Simulation summary

According to DFT-r2SCAN, Ag at the Cu position (AgCu) in Cu<sub>2</sub>InGaS<sub>4</sub> [I-42m, #121] (x_Ag = 25%) has a lattice constant a of 5.472 Å, a lattice constant c of 10.98 Å, a mean distance from the doped site to its 4 nearest neighbours of 2.496 Å and a change in volume per atom of 3.680 %.

According to DFT-PBEsol, W at the Sn position (WSn) in stannite-type Cu<sub>2</sub>ZnSnS<sub>4</sub> (substitution level 1/5) has a substitution energy of 1.44 eV.

According to r2SCAN+SOC, a neutral missing K atom (VK) in K<sub>3</sub>WS<sub>4</sub> [I-43m, #217] (32-atom simulation cell) has a density of states within about 0.4 eV of the Fermi level of 0.530 states/eV per atom.

At the r2SCAN+SOC level, ScRhGe [Pnma, #62] shows a density of states within about 0.4 eV of the Fermi level of 0.421 states/eV per atom.